Computed values

WVN₂ [#123] (on the lattice of NbVN2) was studied in GGA-PBE, where its mean distance to the closest neighbouring atom equals 2.142 Å and its average nearest-neighbor distance at the 6-coordinate W site equals 2.151 Å.
Within r²SCAN, YBa₂Cu₃O₇ [#47] (+2.25% shear strain between [010] and [100]) is found to have a mean distance to the closest neighbouring atom of 2.068 Å, a minimum distance from Cu to its nearest neighbors of 1.851 Å and a distance from Cu to its farthest first-shell neighbor of 2.274 Å.
A sheet of TiSnS3Se (+1% biaxial strain in its plane) was studied in LDA, where its mean distance to the closest neighbouring atom equals 2.461 Å, its thickness excluding van der Waals radii equals 3.007 Å, its minimum distance from S to its nearest neighbors equals 2.379 Å and its distance from S to its farthest first-shell neighbor equals 2.657 Å.
Within GGA-PBEsol, HfTi₃O₈ [#8] (+4.5% shear strain between [100] and [010]) is found to have a mean distance to the closest neighbouring atom of 1.871 Å, a minimum distance from Ti to its nearest neighbors of 1.737 Å and a distance from Ti to its farthest first-shell neighbor of 2.136 Å.
NiCoN₂Cl₂ [#38] (on the lattice of NiZnN2Cl2) was studied in rev-vdW-DF2, where its mean distance to the closest neighbouring atom equals 1.950 Å and its average nearest-neighbor distance at the 2-coordinate Co site equals 1.811 Å.
Within GGA-PBEsol, Mg2Zn3O5 [Cm] (+4.5% shear strain between [010] and [001]) is found to have a mean distance to the closest neighbouring atom of 1.970 Å, a minimum distance from O to its nearest neighbors of 1.960 Å and a distance from O to its farthest first-shell neighbor of 1.989 Å.
Within r2SCAN+rVV10, Ti2CS2 [I4/mmm] (+2.25% shear strain between [110] and [001]) is found to have a mean distance to the closest neighbouring atom of 2.230 Å, a minimum distance from S to its nearest neighbors of 2.536 Å and a distance from S to its farthest first-shell neighbor of 2.543 Å.
SnSi₃ [#42] (+1.8% shear strain between [100] and [001]) was studied in GGA-PBEsol, where its mean distance to the closest neighbouring atom equals 2.413 Å, its minimum distance from Sn to its nearest neighbors equals 2.542 Å and its distance from Sn to its farthest first-shell neighbor equals 2.619 Å.
HfNbC₂ [#166] (on the lattice of TaNbC2) was studied in r²SCAN, where its mean distance to the closest neighbouring atom equals 2.231 Å and its average nearest-neighbor distance at the 6-coordinate Hf site equals 2.257 Å.
Within GGA-PBE, Ti3Mo3Al2C4 [P3m1] (+2% biaxial strain in the (10-10) plane, other dimensions held) is found to have a mean distance to the closest neighbouring atom of 2.238 Å, a minimum distance from Mo to its nearest neighbors of 2.107 Å and a distance from Mo to its farthest first-shell neighbor of 2.249 Å.
An atomically thin sheet of Bi₂SeTe₂ was studied in GGA-PBE, where its mean distance to the closest neighbouring atom equals 3.074 Å, its thickness excluding van der Waals radii equals 7.277 Å, its unit-cell parameter a equals 4.332 Å and its average nearest-neighbor distance at the 6-coordinate Bi site equals 3.093 Å.
Hf₃W₃Zr₂C₄ [#156] (+3.6% biaxial strain in the (0001) plane, other dimensions held) was studied in GGA-PBEsol, where its mean distance to the closest neighbouring atom equals 2.381 Å, its minimum distance from Hf to its nearest neighbors equals 2.230 Å and its distance from Hf to its farthest first-shell neighbor equals 2.270 Å.